trigonal NaNiO₆I in P312, no. 149, neutral Ni interstitial, 27-atom simulation cell | DD-RSH-CAM | calculated widest band gap in the vicinity of the Fermi level 3.020 eV | calculated E_gap (HOMO-LUMO) 3.020 eV | total spin moment per cell 4 μB | largest local magnetic moment (spin contribution) 1.266 μB
V2WMoS8 in P-6m2, neutral W interstitial, 36-atom cell | PBEsol+DMFT | maximum long-time d-shell magnetic moment in the paramagnetic phase 0.472 μB | largest unscreened (instantaneous) d-shell local moment 1.829 μB
orthorhombic V₂Rh₃ (0 1 0) in Immm, no. 71, 7.1 Å thick film | HISS (remark: doubtful: it includes the strain energy of another functional's geometry) | E_surf 2.82 J/m²
hexagonal BaAuGe (11-20) in P-6m2, no. 187, 4.4 Å thick film | DFT (LDA) (remark: doubtful: it includes the strain energy of another functional's geometry) | E_surf 0.98 J/m²
Sr2CuZn2Sb3 in P63/mmc, neutral Cu-on-Zn antisite, 48-atom cell | hybrid DFT (HSE06) | calculated E_gap (HOMO-LUMO) 0.000 eV
hexagonal Nb₂CN in P-6m2, no. 187, O on the N site (site 2 of 2), on 1 of 12 sublattice sites | DFT (r2SCAN) | electronic density of states near the Fermi level (within about 0.4 eV) 0.426 states/eV per atom
orthorhombic Mo₅Cr₃N₈ in Pmm2, no. 25, neutral C interstitial defect, 32-atom simulation cell | hybrid DFT (HSE06) | electronic density of states near the Fermi level (within about 0.4 eV) 0.330 states/eV per atom
triclinic Zn₇S₅Te₂ in P1, no. 1, P on the S site (site 3 of 5), on 1 of 10 sublattice sites | hybrid DFT (HSE06) | calculated widest band gap in the vicinity of the Fermi level 1.817 eV | calculated E_gap (HOMO-LUMO) 0.000 eV
monoclinic In₂GaAl₃N₆ in Pm, no. 6, Si on the N site (site 2 of 6), doped with 16.7% silicon | DFT (PBEsol) (remark: doubtful) | total spin moment per cell 0.238 μB | largest local magnetic moment (spin contribution) 0.089 μB
hexagonal Ag₃Cu (11-20) in P-6m2, no. 187, 7.0 Å thick film | DFT (LDA) | calculated band gap 0.00 eV
trigonal Pt₂Si (diplatinum silicide) in P31m, no. 157, Re on the Pt site (4-fold site), on 1 of 18 sublattice sites | rev-vdW-DF2 | electronic density of states near the Fermi level (within about 0.4 eV) 0.323 states/eV per atom
MgF₂ (magnesium fluoride), (110) thin film, about 10 Å thick, with bromine in place of the outermost fluorine | hybrid DFT (HSE06) | calculated lowest direct band-gap energy E_dir 2.368 eV
V5Ir4Pt in P4/mmm, (110) surface, 7.7 Å film | hybrid DFT (HSE06) | calculated band gap 0.00 eV
MnIr5 in Cmmm, (010) surface, 22.7 Å film | hybrid DFT (HSE06) (remark: doubtful: it includes the strain energy of another functional's geometry) | E_surf 3.25 J/m²
Zr₃AlC₂ MAX phase, Bi on the Zr site (6-fold site), on 1 of 18 sublattice sites | r²SCAN+SOC | electronic density of states near the Fermi level (within about 0.4 eV) 0.296 states/eV per atom
triclinic Cd₄GaP₇ in P1, no. 1, long dopant–dopant distance | DFT (r2SCAN) | pair association energy (negative favors association) -0.294 eV
Zr3PTe14 in P1, far pair | HSE06+D3(BJ) (remark: doubtful: it includes the strain energy of another functional's geometry) | pair association energy (negative favors association) -0.026 eV
trigonal Cs₂LiIrBr₆ in P-3m1, no. 164, Te on the Br site, on 1 of 18 sublattice sites | hybrid DFT (HSE06) | calculated widest band gap in the vicinity of the Fermi level 1.252 eV | calculated E_gap (HOMO-LUMO) 1.185 eV | total spin moment per cell 1 μB | largest local magnetic moment (spin contribution) 0.409 μB
Rb4PtP2 in C2/m | mTASK | electronic density of states near the Fermi level (within about 0.4 eV) 0.779 states/eV per atom
Sr₂MgZn, (110) thin film, ≈14-Å-thick layer, indices in the ordered crystal's lattice basis | DFT (PBEsol) | electronic density of states near the Fermi level (within about 0.2 eV) 0.830 states/eV per atom
ScPdIn2 in C2/m, Pb substituting for In (12-fold site), 1 in 16 | DFT (r2SCAN) | cell parameter a 6.409 Å | cell length b 6.418 Å | unit-cell edge length c 8.546 Å | doped-site bond distance d_avg, averaged over the 12 nearest neighbours 3.237 Å | ΔV_atom/V_atom 0.762 %
HfZrNb2Si2 in I4mm | DFT (r2SCAN) | V/N 17.9 Å^3/atom
CoNi3Cu2 in P3m1, (11-20) surface, 7.4 Å film | hybrid DFT (HSE06) (remark: doubtful: it includes the strain energy of another functional's geometry) | E_surf 1.54 J/m²
monoclinic Sn₃Ge₂ in Cm, no. 8, neutral vacancy on the Sn sublattice (site 2 of 6), 30-atom simulation cell | vdW-DF-cx | electronic density of states near the Fermi level (within about 0.4 eV) 0.292 states/eV per atom